Computed values

* Cd2SeTe in P3m1, (11-20) surface, 8.9 Å film: TPSS electron affinity (EA) 3.93 eV
* Hf3TiO8(010) surface in Immm, #71, 10.0 Å thick: LDA electron affinity (EA) 5.30 eV
* MgSnAs2(11-20) surface in R3m, #160, 8.6 Å thick: r2SCAN electron affinity (EA) 4.52 eV
* GaAlN2, (11-20) film, approximately 8 Å thick, with Y on the outermost Al sites: PW91 electron affinity (EA) 2.00 eV
* Cu2GaAlO4 in P-3m1, (11-20) surface, 7.4 Å film: r2SCAN+D3(BJ)-ATM electron affinity (EA) 3.42 eV
* SnGeSe4 in P2/m, #10, sheet, 1-layer slab: revPBE+D3(BJ) electron affinity (EA) 5.51 eV
* Ga2SeS in R3m, #160, sheet, 4-layer-thick film: r2SCAN+D3(BJ) (remark: doubtful) electron affinity (EA) 4.47 eV
* PbSn4Se5(100) surface in I4/mmm, #139, 4.2 Å thick: PBEsol electron affinity (EA) 3.60 eV
* PbS2 in I4/mcm, (100) surface, 9.1 Å film: PBEsol electron affinity (EA) 4.44 eV
* InSb in Pa-3, (001) surface, 7.9 Å film: PBEsol electron affinity (EA) 3.98 eV [experiment: InSb (F-43m): electron affinity = 4.59 eV (300 K)]
* PbZnS2(010) surface in Cm, #8, 7.5 Å thick: r2SCAN (remark: doubtful: the cells may differ in a second way, such as a distortion that only some of them made, so their differences needn't come from the stated change) electron affinity (EA) 3.08 eV
* AgAlTe2 in R-3m, (11-20) surface, 4.1 Å film: PBE electron affinity (EA) 3.39 eV
* MgCdAsCl(11-20) surface in P3m1, #156, 4.4 Å thick: PBEsol electron affinity (EA) 4.11 eV
* Zn5S3Se2(11-20) surface in R3m, #160, 7.7 Å thick: LDA electron affinity (EA) 3.91 eV
* alpha-cristobalite silica(001) surface in P41212, #92, 5.3 Å thick: PBE+D3(BJ) electron affinity (EA) 4.63 eV [experiment: SiO2 (amorphous): electron affinity = 0.9 eV (298 K)]
* Ga4AlP5 in Imm2, (100) surface, 3.9 Å film: r2SCAN electron affinity (EA) 3.63 eV